Simulation summary

| formula | symmetry | method | result |
|---|---|---|---|
| Au2InBS4 | I-4 | GGA-PBEsol | density of states within about 0.4 eV of the Fermi level 0.130 states/eV per atom; highest zone-centre vibration of the computed cell 589.4 cm⁻¹ |
| kesterite Cu2CdGeS4 | I-4 | PET-OMat-S (machine-learned potential) | lowest optical phonon at the zone centre (negative if imaginary) 63.19 cm⁻¹ |